Computed values

Compound & System & Functional & Core-level Pt 4f7/2 binding energy (from the Fermi level, calibrated to one measured line) [eV] & Core-level Pt 4f7/2 binding-energy shift (relative to the substrate's own line) [eV] \\
\hline
clean Pt(111) & surface Pt atom (bonded to 9 Pt, and to O of the adsorbate; 0.1 Å above the adsorbate-free surface's top heavy atom; one of 3 alike) beside adsorbed atomic O, areal coverage of 0.94 per square nanometer & PBEsol ΔSCF on r²SCAN+rVV10 geometries & 71.20 & 0.14 \\